First-principles data

monoclinic BaCo3O4 in P2/m was studied in r²SCAN+U, where its ρ equals 6.37 g/cc and its signed distance to the hull of all other phases (positive above) equals 111 meV/atom.
cubic CsCrCl3 (cesium chromium trichloride) in Pm-3m was studied in r²SCAN+rVV10, where its ρ equals 3.86 g/cc, its signed distance to the hull of all other phases (positive above) equals -10 meV/atom, its cohesive energy equals 3.58 eV atom⁻¹ and its Fermi-level density of states equals 0.18 per eV per atom.
triclinic S2O3Cl4 in P-1 was studied in r²SCAN+D4, where its ρ equals 2.09 g/cc and its signed distance to the hull of all other phases (positive above) equals 106 meV/atom.
Within DFT-r2SCAN, UNi2Sn in Fm-3m is found to have a ρ of 11.54 g/cc, a signed distance to the hull of all other phases (positive above) of 45 meV/atom, a cohesive energy of 4.77 eV atom⁻¹ and a Fermi-level density of states of 1.26 per eV per atom.
Within DFT-r2SCAN, orthorhombic CuSiO3 (copper metasilicate) in Pmma is found to have a ρ of 3.98 g/cc, a signed distance to the hull of all other phases (positive above) of 56 meV/atom and a cohesive energy of 5.48 eV atom⁻¹.
Within r²SCAN+rVV10, Rb2Te2 in P-62m is found to have a ρ of 3.79 g/cc and a cohesive energy of 2.67 eV atom⁻¹.
tetragonal SmFeSb2 in P4/nmm was studied in DFT-PBE, where its ρ equals 7.95 g/cc, its signed distance to the hull of all other phases (positive above) equals 78 meV/atom and its Fermi-level density of states equals 0.67 per eV per atom.
Rh2NbSb in I4/mmm was studied in DFT-r2SCAN, where its ρ equals 10.79 g/cc, its cohesive energy equals 5.37 eV atom⁻¹ and its Fermi-level density of states equals 0.55 per eV per atom.